Calculated properties

crystal & case & theory & remark & result \\
\hline
bond scission of adsorbed MoHF5 that gives MoF5* and H* on molybdenum (110) & - & harmonic transition-state theory on RPBE//rev-vdW-DF2 & the barrier may be too low, as DFT didn't follow the whole path & log10 k_f(200 °C) in s⁻¹ 8.1; log10 k_f(300 °C) in s⁻¹ 9.0; log10 k_f(400 °C) in s⁻¹ 9.7; log10 of the reverse rate constant in s⁻¹ at 300 °C, per site at unit coverages 0.8 \\
reaction Ru(PhEt)(chd)* + O* → Ru(PhEt)* + cyclo[CH(O)CH2CH2CHCHCH]* on Ru(10-15) & PhEt: ethylbenzene, chd: 1,3-cyclohexadiene & harmonic transition-state theory on r²SCAN+rVV10//rev-vdW-DF2 & the same calculation in rev-vdW-DF2 missed its lab check on barriers; a bond is so stretched that an adsorbate may be little more than its pieces; the barrier may be far too high, as the path may not begin at the reactant's lowest pose; the path may not begin at the reactant's pose; DFT didn't follow the whole path & log10 k_fwd (s⁻¹ per site, unit coverages) at 200 °C -24.6; log10 k_fwd (s⁻¹ per site, unit coverages) at 300 °C -18.1; log10 k_fwd (s⁻¹ per site, unit coverages) at 400 °C -13.5 \\
reaction Rh(acac)3* → Rh(CH3C(O)CHC(CH2)O)(acac)2* + H* on Rh(111) precovered with 3.8 NH per nm² & 1.57 nm² cell, acac: acetylacetonate & harmonic transition-state theory on RPBE//rev-vdW-DF2 & may be too fast, as any rise to the separated fragments isn't counted; the reactant is unbound in this method, so this means little & log10 k_f(200 °C) in s⁻¹ 12.1; log10 k_f(300 °C) in s⁻¹ 12.4; log10 k_f(400 °C) in s⁻¹ 12.6 \\
reaction Ti(CH3NCH2)* → Ti* + CH3NCH2* on Si-terminated C49-TiSi2(021) (axes a < c < b) & - & harmonic transition-state theory on optB88-vdW//rev-vdW-DF2 & the same calculation in rev-vdW-DF2 missed its lab check on barriers; the surface itself rearranges & log10 k_f(200 °C) in s⁻¹ -0.5; log10 k_f(300 °C) in s⁻¹ 1.7; log10 k_f(400 °C) in s⁻¹ 3.2; log10 of the reverse rate constant in s⁻¹ at 300 °C, per site at unit coverages 6.6 \\
surface decomposition of SiBr3* to SiBr2* + Br* on the Si termination of TaSi2(10-12) & - & harmonic transition-state theory on rev-vdW-DF2 & this method missed its lab check on barriers & log10 k_f(200 °C) in s⁻¹ 11.0; log10 k_f(300 °C) in s⁻¹ 11.3; log10 k_f(400 °C) in s⁻¹ 11.5; log10 of the reverse rate constant in s⁻¹ at 300 °C, per site at unit coverages 8.7 \\
the reaction CH3CH2CHC* → CH3CHCHC* + H* on Ir(211) & - & harmonic transition-state theory on RPBE//rev-vdW-DF2 & - & log10 k_f(200 °C) in s⁻¹ 6.9; log10 k_f(300 °C) in s⁻¹ 8.0; log10 k_f(400 °C) in s⁻¹ 8.7; log10 of the reverse rate constant in s⁻¹ at 300 °C, per site at unit coverages 4.8 \\
surface decomposition of CH3Br* to CH3* + Br* on the Si termination of Mo3Si(110) & - & harmonic transition-state theory on RPBE//rev-vdW-DF2 & - & log10 k_f(200 °C) in s⁻¹ 3.0; log10 k_f(300 °C) in s⁻¹ 4.8; log10 k_f(400 °C) in s⁻¹ 6.0; log10 of the reverse rate constant in s⁻¹ at 300 °C, per site at unit coverages -6.4; log10 of the reactive sticking coefficient at 300 °C -10.8 \\
CHC* → C2* + H* on the Si-terminated tetragonal MoSi2(112) surface & - & harmonic transition-state theory on RPBE//rev-vdW-DF2 & - & log10 k_f(200 °C) in s⁻¹ -7.5; log10 k_f(300 °C) in s⁻¹ -3.8; log10 k_f(400 °C) in s⁻¹ -1.2; log10 of the reverse rate constant in s⁻¹ at 300 °C, per site at unit coverages 3.8 \\